Computed values

Calculations on a (0001) surface slab of Ni<sub>2</sub>Sn<sub>3</sub> (about 11 Å thick, with Co for the outermost Ni) with SOGGA yield a magnetization M of 0.13 μ_B/atom.